Simulation summary

- an adatom of Pt on free-standing monolayer PdSe2 (pentagonal): rev-vdW-DF2 (remark: such values missed their lab check) (-/2-) thermodynamic transition level above the valence band edge 2.18 eV, (-/2-) thermodynamic transition level below the conduction band edge -0.79 eV, vacuum-referenced (-1/-2) charge transition level -3.42 eV
- Ta dopant in an asymmetrical Σ9 [1-10] (111)/(-1-15) tilt grain boundary of FCC Cu, 1 solute atom per 1.00 nm²: PBEsol (remark: the same calculation in r2SCAN missed its lab check) segregation energy at the most stable site, relative to a substitutional site in bulk Cu (negative = favorable segregation) -0.49 eV
- AlMo3 (space group Pm-3n, no. 223), isolated 1.18 nm thick (100) slab, 9 atomic planes, Al/Mo termination top and bottom: RPBE on rescaled r2SCAN geometries (remark: not checked against measurements) formation energy per atom relative to the bulk compound at 0 K (chemical potential of excess atoms taken from aluminum metal) 0.389 eV per atom, E_excess/A_nominal at 0 K (surplus atoms vs. metallic Al) 2.38 J/m^2
- a Si dangling bond (backed by two Si and one O) near the interface of SiO2 on Si(001), 1.2 Å into the Si from interface 1, total charge 0, reaction: Si-H + HCl → Si-Cl + H2: HISS + transition-state theory with a kT/h prefactor (remark: one path at one site in one model; not checked against measurements) log10 of the reverse-reaction rate per second with zero-point vibrational energy correction, 125 °C -17.8, log10 of the reverse-reaction rate per second with zero-point vibrational energy correction, 400 °C -5.0
- non-crystalline Ga-Zn oxide of metal composition Ga:Zn = 1:2, Zn atom (neighbours O at 1.89, 1.97, 2.01 and 2.02 Å; nearest metal Zn at 2.80 Å; 3.1 Å from the defect) at interstitial H (charge +1; as a hydroxyl; nearest metals Ga at 2.4 Å, Zn at 2.4 Å, Zn at 2.5 Å, Zn at 2.9 Å and Zn at 3.0 Å): r2SCAN ΔSCF (remark: not checked against measurements; a learned potential made the glass; includes a lasting rearrangement of the glass; without the cell's charged background, about 0.2 eV higher per unit of positive charge) Zn 2p chemical shift in binding energy, referenced to the average of all Zn sites in the defect-free film 0.01 eV
- a single O adatom on monolayer 1T-HfS2: rev-vdW-DF2 (remark: the same calculation in r2SCAN+rVV10 missed its lab check on barriers; the adatom is metastable, as it's lower once it enters or rearranges the surface; it may sink or react before it hops) activation energy for adatom hopping along the easiest direction 1.496 eV
- β-Si3N4(0001) surface with 6.0 NH2 and 6.0 NH groups per nm², C atom (in a molecule with no bond to the surface; bonded to 3 H and C; one of 4 alike) of intact adsorbed SiH2(NEt2)2, adsorption density 0.67 nm⁻²: PBEsol ΔSCF on r2SCAN+rVV10 geometries (remark: not checked against measurements) C 1s binding energy shift vs. C bonded to 3 H and C in gas-phase BDEAS -0.99 eV
- δ-ZnCl2(100) surface, reaction Zn* + Cl* + Htfac(g) → Zn(tfac)* + HCl(g) (tfac = trifluoroacetylacetonate) at a top Zn atom (originally bonded to 4 Cl), periodic surface cell, 1.82 nm² in area: rev-vdW-DF2//r2SCAN+rVV10 (remark: not checked against measurements) ΔE of ligand uptake 0.52 eV
- reaction Cu(hfac)* → Cu* + hfac* on Al/Cu-terminated θ-CuAl2(101), hfac: hexafluoroacetylacetonate: harmonic transition-state theory on r2SCAN+rVV10//rev-vdW-DF2 (remark: the same calculation in rev-vdW-DF2 missed its lab check on barriers; the saddle has no imaginary mode on a rigid slab; the surface itself rearranges; the barrier may be far too high, as the path may not begin at the reactant's lowest pose) log10 k_fwd (s⁻¹) at 200 °C 4.1, log10 k_fwd (s⁻¹) at 300 °C 5.8, log10 k_fwd (s⁻¹) at 400 °C 6.9
- Cl-modified Mo(110) (4.8 Cl nm⁻² added to the bare surface), recoil ejection of Mo from the surface, outward normal recoil of Mo (10 Mo-Mo, 2 Mo-Cl surface bonds, depth 1.82 Å below the top atom), cell area 0.84 nm², 0 K: r2SCAN (remark: this method missed its lab check on differences between elements' cohesive energies) vertical dissociation energy for removing a neutral molybdenum atom at fixed geometry 6.92 eV
- clean TiN(100) surface, one impact of a neutral 35 eV Ar atom, normal incidence, aimed 0.1 Å from the center of the widest gap in the top layer, impact parameters 1.40 and 1.58 Å to two top-layer N atoms, slab temperature 0 K, depth measured from the topmost host atom (negative above it): r2SCAN molecular dynamics (remark: one trajectory, not a mean) kinetic energy of the target slab 29.8 fs into the simulation 7.44 eV, kinetic energy of the target slab 52.6 fs into the simulation 11.89 eV, kinetic energy of the target slab 117.1 fs into the simulation 9.25 eV, kinetic energy of the target slab 147.1 fs into the simulation 13.77 eV, kinetic energy of the target slab 170.1 fs into the simulation 13.61 eV, kinetic energy of the target slab 192.6 fs into the simulation 8.58 eV
- Hf0.5Zr0.5O2 + 12.5 at.% Y (cation basis), orthorhombic Pbca, antipolar, with 3.12% of O sites empty to balance the dopant charge, lattice-matched to the polar phase's (001) plane under 0% biaxial strain, own minimum-energy orientation, cation disorder from a single Hf14Zr14Y4O62 SQS: r2SCAN+rVV10 effective coordination number (ECN) of O 3.4, average length of bonds to O 2.146 Å
- zinc-blende GaAs (space group F-43m, no. 216), complex formed by arsenic-site selenium and arsenic-site silicon, charge 0, atom: Se with 4 Ga at 2.54 to 2.60 Å, part of the defect: HSE06 ΔSCF on r2SCAN geometries (remark: such values missed their lab check, which had only other elements; one k-point can split like atoms by about 0.3 eV) Se 3d core-level binding energy shift relative to substitutional Se on the As site in charge state +1 -0.29 eV
- monoclinic HfO2 (space group P2_1/c, no. 14), complex formed by hafnium-site lanthanum and hafnium-site tungsten, lowest-energy configuration for each charge state: DD-r2SCAN (remark: not checked against measurements) (0/-) thermodynamic transition level above the valence band edge 4.09 eV, pressure coefficient of ε(0/-1) − EV 29 meV/GPa, d[EC − ε(0/-1)]/dP -21 meV/GPa
- zinc blende ZnS(110), unpassivated, etch step (*Br)(*SH)2ZnBr → the surface without it + ZnBr2(g) (ZnBr2 leaving; once the site has reacted with 2 HBr), periodic surface cell, 1.22 nm² in area: ωB97M-V//r2SCAN+rVV10 (remark: not checked against measurements) energy change of reaction through to fully separated products 1.16 eV
- Al(CH3CH(CH2)CH3)3* → Al(CH3CH(CH2)CH3)2* + CH3CH(CH2)CH3* at the Al-terminated RuAl (100) surface: optB88-vdW//rev-vdW-DF2 (remark: this method puts whole depositions too far uphill) reaction energy relative to isolated adsorbed species, without coadsorbate interactions 0.06 eV